Computed values

When InGaAl2O6 (space group R3) is calculated with r2SCAN, the isotropic aggregate VS is 4.370 km/s and the Debye characteristic temperature from elastic data is 679.3 K.